DFT results

crystal  space group  system  method  remark  energy relative to the NiAs type structure [meV/atom]
cadmoselite (cadmium selenide)  -  -  MACE-MPA-0 (machine-learned potential)  doubtful: it includes the strain energy of another functional's geometry  -179.1
ScP  P63/mmc  started as wurtzite  RPA@r2SCAN  -  159.4
SnTe (tin(II) telluride)  P6_3/mmc  started as wurtzite  RPA@r2SCAN  -  144.6
NbS (niobium monosulfide)  I4_1md  -  RPA@r2SCAN  -  23.35